Q: What does PET-OMat-S (machine-learned potential) give for Sn2GeSi (Ama2)?
A: The energy of formation is 0.14 eV/atom.

Q: What does PET-OMat-S (machine-learned potential) give for tetragonal Co₃Ni₄Al₇ (P4mm, #99)?
A: The energy of formation is -0.63 eV/atom.

Q: What does DFT (r2SCAN) give for triclinic ZnCd₅B₂P₂O₁₄ (P1, #1)?
A: The energy of formation is -2.03 eV/atom.

Task: estimate the hybrid DFT (HSE06) result for Pb4SSe3 (P21/m).
Answer: energy of formation -0.59 eV/atom